Formula & Case & Functional & Maximum C-N bond length within the adsorbate [Å] & Maximum Al-N bond length within the adsorbate [Å] \\
\hline
Al(N(CH3)2)2(dmap) adsorbed on Al-terminated Ni2Al3(10-11) & dmap: 1-dimethylamino-2-propoxide & rev-vdW-DF2 & 1.50 & 2.00 \\